DFT results

DFT-r2SCAN predicts that trigonal Ti4Hg4C3 (P-3m1) (no spin) has a formation energy per atom of -0.60 eV/atom.

DFT-HSE06 gives LiCu7Mo3O16(ClO4) (Pm) a formation energy per atom of -1.11 eV/atom.

HSE06+D3 predicts that BiSeO4 (P-1) has a formation energy per atom of -0.83 eV/atom.

r²SCAN+rVV10 gives trigonal Li2Cu8Sn3 (P-3m1) a formation energy per atom of -0.05 eV/atom.

DFT-r2SCAN gives orthorhombic LaGdO3 (Pnma) a formation energy per atom of -3.68 eV/atom.

r²SCAN+rVV10 predicts that half-Heusler ZrPdGe (F-43m) has a formation energy per atom of -0.86 eV/atom.

DFT-r2SCAN gives triclinic Sc2HfO5 (P-1) a formation energy per atom of -3.82 eV/atom.

HSE06+D3 predicts that SrLaPTe (R3m) has a formation energy per atom of -1.83 eV/atom.

HSEsol predicts that triclinic K24Bi7AuCl48 (P-1) has a formation energy per atom of -1.67 eV/atom.

DFT-r2SCAN predicts that Sr8Ca8Y7Ru8O45(BO3) (P1) has a formation energy per atom of -2.67 eV/atom.

r²SCAN+rVV10 predicts that orthorhombic GdSAt (Pmmn) has a formation energy per atom of -1.91 eV/atom.

DFT-r2SCAN predicts that tetragonal Mn3Rh2Ir2 (I4/mmm) has a formation energy per atom of -0.38 eV/atom.

DFT-r2SCAN gives orthorhombic Ti4V2NiPd (Pmmm) a formation energy per atom of -0.22 eV/atom.

DFT-r2SCAN gives monoclinic CaMgAl2Si2N6 (Pc) a formation energy per atom of -1.34 eV/atom.

DFT-r2SCAN predicts that L21 Pd2MnGe has a formation energy per atom of -0.43 eV/atom.

r²SCAN+rVV10 gives MnW5Se12 (P-62m) a formation energy per atom of -0.53 eV/atom.

r²SCAN+rVV10 gives tetragonal Mg2Rh (I4/mmm) a formation energy per atom of -0.40 eV/atom.

r²SCAN+rVV10 predicts that tetragonal BaYThSnNS (P4/nmm) has a formation energy per atom of -1.66 eV/atom.

r²SCAN+rVV10 gives triclinic GaV(P2O7)2 (P-1) a formation energy per atom of -2.35 eV/atom.

r²SCAN+rVV10 predicts that tetragonal ZnAu2SnTe4 (I-42m) has a formation energy per atom of -0.15 eV/atom.

DFT-r2SCAN gives Ho4Ag2O7 (C2/m) a formation energy per atom of -2.99 eV/atom.

DFT-r2SCAN predicts that monoclinic RbHfTi2N4 (P2_1/m) has a formation energy per atom of -1.51 eV/atom.

r²SCAN+rVV10 gives monoclinic PdPtF8 (C2) a formation energy per atom of -1.43 eV/atom.

DFT-r2SCAN predicts that tetragonal Mg2ZnN2 (I4/mmm) has a formation energy per atom of -0.67 eV/atom.

r²SCAN+D4 predicts that trigonal PtGaTe3Cl (P-3m1) has a formation energy per atom of -0.62 eV/atom.

DFT-r2SCAN gives tetragonal Ti4WB2HTe (I4/mcm) a formation energy per atom of -0.68 eV/atom.

DFT-HSE06 predicts that tetragonal BaSr3Ti4O12 (I4mm) has a formation energy per atom of -3.26 eV/atom.

r²SCAN+rVV10 predicts that rhombohedral AuIn2S3Cl (R-3m) has a formation energy per atom of -0.72 eV/atom.

r²SCAN+rVV10 predicts that orthorhombic In2SnS4 (Pnma) has a formation energy per atom of -0.69 eV/atom.

DFT (LDA) predicts that tetragonal TmAu3 (I4/mmm) has a formation energy per atom of -0.74 eV/atom.

r²SCAN+rVV10 predicts that trigonal CsY2Zr3N6 (P-3m1) has a formation energy per atom of -1.78 eV/atom.

DFT-r2SCAN predicts that Sc2W5B7 (Cmcm) has a formation energy per atom of -0.59 eV/atom.